First-principles data

We ran EAM (force field) on TiPd4Al3(11-20) (space group R-3m, #166) (6.5 Å film) and found that its surface energy is 1.27 J/m².